DFT results

1. AlHMe2 adsorbed on bare Mo(110), coverage 0.89 per nm², intact: vdW-DF2 (remark: partly dissociated, with a bond stretched by over 18%; at best metastable, as a reacted form is lower in r2SCAN+rVV10) shortest H(adsorbate)-Mo(surface) bond length 1.86 Å